DFT results

In the lab, ScP (Fm-3m) shows a density of 3.364 g/cm³ (X-ray) and a cohesive energy of 1062 kJ/mol (heats of formation). scandium phosphide (No. 187) was studied in r2SCAN, where its volumetric mass density equals 3.22 g cm⁻³, its cohesive energy of the solid equals 5.06 eV atom⁻¹ and its density of states at the Fermi level equals 0.073 per eV per atom.
Within r2SCAN, Ba2MgMoN4 (No. 82) is found to have a volumetric mass density of 5.38 g cm⁻³, a signed distance to the hull of all other phases (positive above) of 75 meV per atom and a cohesive energy of the solid of 4.80 eV atom⁻¹.